KGaPo2 (101) (space group I4/mcm), t_film = 11.0 Å; HISS; ionization energy: 5.11 eV